First-principles data

crystal & theory & remark & result \\
\hline
single Ru atom on S-deficient freestanding monolayer 1T-PtS2, with a closest pair of S atoms removed from the top and bottom surfaces & rev-vdW-DF2 on r2SCAN+rVV10 geometries & the same calculation in r2SCAN+rVV10 missed its lab check; the empty opening is metastable & energy relative to the free atom (at the transition state for passing through) -4.02 eV; energy relative to an adatom on the pristine sheet (at the transition state for passing through) -0.36 eV \\
single Cu atom on freestanding 1T-PtSe2 monolayer with one Se vacancy in the top Se layer & rev-vdW-DF2 on r2SCAN+rVV10 geometries & the same calculation in r2SCAN+rVV10 missed its lab check; the highest hop lies on one face, not in the crossing & energy relative to the free atom (at the transition state for passing through) -1.73 eV; energy relative to an adatom on the pristine sheet (at the transition state for passing through) 0.01 eV \\
one Cr atom on free-standing pristine monolayer 1T-ZrS2 & r2SCAN+rVV10 & this method missed its lab check; may not be converged & energy relative to the free atom (at the transition state for passing through) 0.39 eV; energy relative to bulk Cr (at the transition state for passing through) 4.14 eV \\
one Ti atom on a free-standing graphene membrane with a H-terminated nanopore made by removing one six-membered ring, with 6 rim atoms bearing one H each & HSE06+rVV10 on r2SCAN+rVV10 geometries & the same calculation in r2SCAN+rVV10 missed its lab check & energy relative to the free atom (at the transition state for passing through) -0.35 eV; energy relative to an adatom on the pristine sheet (at the transition state for passing through) 0.99 eV \\
single Li atom on S-deficient freestanding monolayer 1T-HfS2, with a closest pair of S atoms removed from the top and bottom surfaces & r2SCAN+rVV10 & this method missed its lab check & energy relative to the free atom (at the transition state for passing through) -0.52 eV; energy relative to bulk Li (at the transition state for passing through) 1.10 eV; energy relative to an adatom on the pristine sheet (at the transition state for passing through) 2.31 eV \\
isolated Na atom on substrate-free 1H-MoS2 single layer with two side-by-side through-thickness S divacancies & RPBE on r2SCAN+rVV10 geometries & the same calculation in r2SCAN+rVV10 missed its lab check & energy relative to the free atom (at the transition state for passing through) 1.91 eV; energy relative to an adatom on the pristine sheet (at the transition state for passing through) 2.78 eV \\